Crystal & Symmetry & Case & Theory & Formation enthalpy [eV atom⁻¹] & lab value \\
\hline
RaMn$_{2}$N$_{2}$ & P$\bar{3}$m1, No. 164 & - & DFT (r2SCAN) & -0.4 & - \\
Ca$_{3}$ScAlSb$_{4}$ & R3c, No. 161 & nonmagnetic calculation & DFT (r2SCAN) & -1.0 & - \\
Mn2Sc2S5 & P21 & - & r²SCAN+rVV10 & -1.7 & - \\
NaFe$_{2}$O$_{5}$ & Cmcm, No. 63 & - & DFT (r2SCAN) & -1.4 & - \\
Fe$_{5}$OsAl$_{2}$ & Immm, No. 71 & - & DFT (r2SCAN) & -0.2 & - \\
sodium aluminum hydride (NaAlH$_{4}$) & P2$_{1}$/c, No. 14 & - & r²SCANh & -0.2 & NaAlH4 (I41/a): formation enthalpy = -27 kcal/mol (298 K, crystalline) \\
Mn$_{2}$IrSi & I$\bar{4}$m2, No. 119 & - & DFT (r2SCAN) & -0.5 & - \\
ZrNiAg2 & P4/nmm & - & DFT (r2SCAN) & -0.1 & - \\
PtHf$_{2}$S$_{5}$ & P$\bar{3}$m1, No. 164 & - & r²SCAN+rVV10 & -1.4 & - \\
Mg3B6C8 & P21 & - & DFT (r2SCAN) & -0.2 & - \\
Mn$_{5}$TeCl$_{9}$ & P$\bar{3}$m1, No. 164 & - & r²SCAN+rVV10 & -1.5 & - \\
C$_{3}$Sb$_{4}$ & P$\bar{4}$3m, No. 215 & - & r²SCAN+rVV10 & 1.0 & - \\
Ru$_{2}$InSb$_{5}$ & P2$_{1}$, No. 4 & - & r²SCAN+rVV10 & -0.2 & - \\
VNi$_{6}$Al & Fm$\bar{3}$m, No. 225 & - & DFT (r2SCAN) & -0.3 & - \\
Ba2Al2Se5 & Pbca & - & r²SCAN+rVV10 & -1.7 & - \\
CaMgMnN$_{2}$ & P3m1, No. 156 & - & DFT (r2SCAN) & -0.8 & - \\
Mg$_{3}$Ru$_{2}$In$_{5}$ & P4/mmm, No. 123 & - & DFT (r2SCAN) & 0.0 & - \\
In3Al5As8 & Pm & - & hybrid DFT (HSE06) & -0.5 & - \\
Cs$_{4}$RbAu$_{5}$ & Cmcm, No. 63 & - & DFT (r2SCAN) & -0.4 & - \\
MnCo2Al3 & P-3m1 & - & DFT (r2SCAN) & -0.4 & - \\
Sr4SnO5 & P4/nmm & - & DFT (r2SCAN) & -2.6 & - \\
IrTeF$_{7}$ & Cmmm, No. 65 & - & r²SCAN+rVV10 & -1.7 & - \\
Ni & Fm-3m & no spin & DFT (r2SCAN) & 0.1 & - \\
double perovskite Nd$_{2}$CoMnO$_{6}$ & - & - & r²SCAN+U & -2.8 & - \\